Computed values

compound; case; theory; mean distance from B to 4 Ge neighbours (for the defect's B, 64-site cell, one k-point) [Å]; net spin moment [μB]
germanium; B at a substitutional site (B_Ge), tetrahedral Td configuration in the -1 charge state, lattice fixed at experimental values; DFT-r2SCAN; 2.155; 0